Crystal	Symmetry	Case	Method	Remark	Substitution energy [eV]
alpha-molybdenum diboride	P6/mmm	substitutional Li impurity at the Mo site (Li$_{\mathrm{Mo}}$), 1 of 18 replaced	PBEsol	-	-0.88
Sn$_3$Ge$_8$Si$_3$	P1	substitutional Pb impurity at the Si site (Pb$_{\mathrm{Si}}$) (next to 4 Ge), 1 of 6 replaced	LDA	-	0.39
ScCu$_5$Ga$_7$	Cm	substitutional Si impurity at the Ga site (Si$_{\mathrm{Ga}}$) (next to 4 Cu, 9 Ga and 1 Sc), 1 of 14 replaced	r2SCAN+SOC	doubtful: it includes the strain energy of another functional's geometry	0.56
LaPt$_4$Ag	F$\bar{4}$3m	substitutional Pd impurity at the Pt site (Pd$_{\mathrm{Pt}}$), 1 of 16 replaced	r2SCAN	-	0.30
CoO$_2$ (cobalt dioxide)	-	substitutional Pd impurity at the Co site (Pd$_{\mathrm{Co}}$) in a sheet, 1 of 12 replaced	PBEsol	-	1.78
NbRhCuIn	F$\bar{4}$3m	substitutional Hf impurity at the Nb site (Hf$_{\mathrm{Nb}}$), 1 of 8 replaced	HSE06	doubtful: it includes the strain energy of another functional's geometry	-0.73
CuHfP$_2$	P4/nmm	substitutional Zn impurity at the Cu site (Zn$_{\mathrm{Cu}}$), 1 of 8 replaced	r2SCAN+rVV10	-	0.86
SnGeSi10	P3m1	Al substituting for Si (site 9 of 10), 1 in 40	PBEsol	doubtful	0.36
RbScTe2	R3m	S substituting for Te (site 2 of 2), 1 in 14	r2SCAN+rVV10	doubtful: it includes the strain energy of another functional's geometry	-0.83
Sc$_5$Ge$_3$	P6$_3$/mcm	substitutional Hf impurity at the Sc site (Hf$_{\mathrm{Sc}}$) (8-fold site), 1 of 20 replaced	r2SCAN+SOC	-	0.52
Sc4SiAsS2	P2/m	Al substituting for Si, 1 in 4	r2SCAN+SOC	-	1.81
BeZn3Te4	P3m1	Al substituting for Be, 1 in 4	SevenNet-0 (machine-learned potential)	-	-0.51